## F-covered Pd(111) at a coverage of 7.6 F atoms/nm², starting from the clean surface, reaction F(g) → F(surface), 0.79 nm² surface cell
RPBE//r2SCAN+rVV10 results
remark: r2SCAN+rVV10 missed its lab check; a rebuilt layer, which a real surface needn't reach; its electronic state is in doubt; r2SCAN+rVV10's magnetism here may be an artefact
mean reaction energy between zero coverage and this coverage: -2.73 eV